Calculated properties

[r2SCAN] Ni2Zn3Ge (Fd-3m): modulus of elasticity in shear = 53.6 GPa, Young's modulus (Y) = 143 GPa, Poisson's ratio σ = 0.33, crystal density = 8.25 g cm⁻³, bulk modulus −V(∂P/∂V) = 141 GPa, universal anisotropy index A^U = 0.15; vs experiment: density 7.96 g/cm³ (Ni2SiZn3 type, X-ray density, X-ray diffraction)
[r2SCAN] Y4MnS7 (Cm): modulus of elasticity in shear = 37.2 GPa, Young's modulus (Y) = 96.1 GPa, Poisson's ratio σ = 0.29, crystal density = 3.99 g cm⁻³, bulk modulus −V(∂P/∂V) = 77.0 GPa, universal anisotropy index A^U = 0.34; vs experiment: Y4MnS7 (monoclinic, Y5S7 type, C2/m): density 3.89 g/cm³ (directly measured density)
[r2SCAN+rVV10] C12H10MnN2O6 (C2/c): modulus of elasticity in shear = 12.6 GPa, Young's modulus (Y) = 32.3 GPa, Poisson's ratio σ = 0.28, crystal density = 1.96 g cm⁻³, bulk modulus −V(∂P/∂V) = 20.2 GPa, universal anisotropy index A^U = 2.4
[r2SCAN+rVV10] Ba4Te3Se (Pmmm): modulus of elasticity in shear = 19.7 GPa, Young's modulus (Y) = 49.5 GPa, Poisson's ratio σ = 0.26, crystal density = 5.07 g cm⁻³, bulk modulus −V(∂P/∂V) = 34.1 GPa, universal anisotropy index A^U = 1.5
[r2SCAN] Ti2NiIn (P4/mmm): modulus of elasticity in shear = 55.1 GPa, Young's modulus (Y) = 144 GPa, Poisson's ratio σ = 0.30, crystal density = 6.88 g cm⁻³, bulk modulus −V(∂P/∂V) = 121 GPa, universal anisotropy index A^U = 0.29
[r2SCAN] HfV6Ge6 (P6/mmm): modulus of elasticity in shear = 115 GPa, Young's modulus (Y) = 281 GPa, Poisson's ratio σ = 0.21, crystal density = 7.92 g cm⁻³, bulk modulus −V(∂P/∂V) = 164 GPa, universal anisotropy index A^U = 0.01
[r2SCAN] Sr2IrPt3Al4 (P-4m2): modulus of elasticity in shear = 43.2 GPa, Young's modulus (Y) = 115 GPa, Poisson's ratio σ = 0.33, crystal density = 9.08 g cm⁻³, bulk modulus −V(∂P/∂V) = 110 GPa, universal anisotropy index A^U = 0.12
[r2SCAN] HfCuGaGe (P4/nmm): modulus of elasticity in shear = 72.6 GPa, Young's modulus (Y) = 182 GPa, Poisson's ratio σ = 0.26, crystal density = 9.89 g cm⁻³, bulk modulus −V(∂P/∂V) = 123 GPa, universal anisotropy index A^U = 0.31